First-principles data

formula	symmetry	case	theory	atomisation energy per atom [eV per atom]	measured
LaVI5O16	P21/c	-	DFT-r2SCAN	3.66	-
Fe2P-type palladium silicide	-	-	DFT-r2SCAN	4.97	-
PbF2	Fm-3m	-	DFT-r2SCAN	4.06	PbF2 (phase not stated): cohesive energy = 3.51 eV per atom (heats of formation)
B32 lithium aluminide	-	-	r²SCAN+rVV10	2.87	-
orthorhombic CuFe₂S₃	-	-	DFT-r2SCAN	4.23	-
antimony trifluoride (SbF₃)	No. 40	on the r2SCAN+rVV10 structure	diffusion Monte Carlo	3.80	cohesive energy = 352 kcal/mol, or 3.82 eV per atom (298 K)
uvarovite (Ca₃Cr₂Si₃O₁₂)	-	-	r²SCAN+rVV10	6.29	-
B2 ScRh	Pm-3m	on the r2SCAN structure	RPA	5.82	-
magnesium orthoborate (Mg₃(BO₃)₂)	No. 58	-	r²SCAN+rVV10	6.12	-
orthorhombic gadolinium scandate	-	-	r²SCAN+rVV10	7.28	-
spinel manganese ferrite	No. 227	on the r2SCAN+U structure	RPA	4.78	-
C1 Re2	No. 194	-	DFT-r2SCAN	7.65	-
rock-salt lead telluride	No. 225	-	r²SCAN+rVV10	3.29	cohesive energy = 465 kJ/mol (heats of formation)
calcium hexaboride (CaB₆)	No. 221	-	DFT-r2SCAN	6.06	-
Ba1 Na1 O9 P3	No. 19	-	DFT-r2SCAN	5.40	-
orthorhombic LuFeO₃	No. 62	-	DFT-r2SCAN	6.28	-
tin selenohypodiphosphate (Sn₂P₂Se₆)	No. 14	-	r²SCAN+rVV10	3.32	-
I1 O7 Sb5	No. 14	-	r²SCAN+rVV10	4.07	-
roquesite (copper indium sulfide)	-	-	r²SCAN+rVV10	3.87	-
hauerite (manganese disulfide)	-	-	DFT-r2SCAN	3.76	-
zirconium disilicide (ZrSi₂)	No. 63	on the r2SCAN structure	RPA	5.58	-
orthorhombic tungsten ditelluride	-	-	DFT-r2SCAN	4.29	-
rock-salt vanadium nitride	No. 225	-	DFT-r2SCAN	5.95	cohesive energy = 6.24 eV per atom (NaCl type)
rock-salt BaSe	Fm-3m	-	r²SCAN+rVV10	4.86	cohesive energy = 800 kJ/mol (heats of formation)